Computed values

[r2SCAN] ThLi2Rb2O4 [C2/m, monoclinic], +2.25% biaxial strain in the (010) plane (remark: without LO-TO splitting): highest zone-center phonon frequency = 557 cm-1
[MACE-MPA-0 (machine-learned potential)] Ru4Sr2Si2AsP [Amm2, orthorhombic], -3% uniaxial strain along [010], other dimensions held (remark: without LO-TO splitting): highest zone-center phonon frequency = 363 cm-1
[PET-OMat-S (machine-learned potential)] Bi2Ni2YMg [P-3m1, trigonal] (remark: without LO-TO splitting): highest zone-center phonon frequency = 229 cm-1
[PET-OMat-S (machine-learned potential)] CoCaF6 [R-3m, rhombohedral] (remark: without LO-TO splitting): highest zone-center phonon frequency = 596 cm-1
[PET-OMat-S (machine-learned potential)] Zr2YN3 [P-3m1, trigonal] (remark: without LO-TO splitting): highest zone-center phonon frequency = 475 cm-1
[r2SCAN] GaZnTaGe [I-4m2, tetragonal] (remark: without LO-TO splitting): highest zone-center phonon frequency = 226 cm-1
[PBEsol] PbHf2 [I4/mcm, tetragonal] (remark: without LO-TO splitting): highest zone-center phonon frequency = 209 cm-1
[SevenNet-l3i5 (machine-learned potential)] CuTi2C [P63/mmc, hexagonal] (remark: without LO-TO splitting): highest zone-center phonon frequency = 592 cm-1